DFT results

compound; symmetry; case; theory; remark; result; lab value
Al2O3 (11-20) surface; #160; 7.5 Å thick film; HSE06@PBE; -; computed bandgap energy 5.0 eV; bulk Al2O3 (phase not stated): band gap = 8.8 eV
ZrHfSr4O8; #10; -; DFT-PBE; -; "average distance from Hf to its 6 nearest neighbors 2.142 Å; average distance from Zr to its 6 nearest neighbors 2.156 Å"; -
CuAgCeGe2 (100) surface; #119; 4.2 Å thick film; DFT-PBE; -; work function 3.8 eV; -
Zn2CdMgO4 (010) surface; #38; 4.0 Å thick film; CHGNet 0.3.0+D3(BJ) (machine-learned potential); -; specific surface energy 2.2 J/m^2; -
NaNO2; #44; neutral oxygen vacancy, 32-atom simulation cell; DFT-PBEsol; -; "net spin magnetization integrated over the cell 2 μ_B; maximum spin magnetic moment on a single atom 0.527 μ_B"; -
FeB; -; (001)-cut slab, roughly 7 angstroms thick; PW91; -; net magnetization 0.7 Bohr magnetons per atom; -
RuZrP (010) surface; #62; 3.9 Å thick film; DFT (r2SCAN); -; work function 4.0 eV; -
VNbN2; Cmc21; (110) surface, 3.9 Å film; DFT-PBEsol; -; "average nearest-neighbour interatomic distance 2.002 Å; vertical distance between the film's topmost and bottommost nuclei 2.827 Å; shortest nearest-neighbor distance 2.002 Å"; -
ZnHfO3; R3c; -; DFT-PBE; -; "a 5.329 Å; unit-cell edge length c 14.46 Å"; -
RhCu; #123; -; MS2; doubtful; D(E) averaged from about 0.4 eV below to about 0.4 eV above EF 1.439 states/eV per atom; -
Cd2ZnMg3Te6; #8; -; GLLB-SC; -; me* 0.14 m0; -
hcp La (0001) surface; -; 11.9 Å thick film; DFT (r2SCAN); -; work function 3.3 eV; La (α, hexagonal, P63/mmc): work function = 3.5 eV
Al2CTe; #160; neutral aluminum on the tellurium site, 64-atom supercell, elemental reference states; SevenNet-l3i5+D3(BJ) (machine-learned potential); -; E_f 0.7 eV; -
ordered Sn0.25Si0.75; #115; -; DFT-PBE; -; "a 4.061 Å; unit-cell edge length c 5.791 Å"; -
Ti2CN; #166; neutral nitrogen vacancy, 28-atom simulation cell; DFT (LDA); -; "mean outward NN displacement Δr around the defect 0.080 Å; displacement d_max of the most displaced host atom 0.083 Å"; -
VTiO4 (100) surface; #119; 5.7 Å thick film; DFT (LDA); -; net magnetization 0.1 Bohr magnetons per atom; -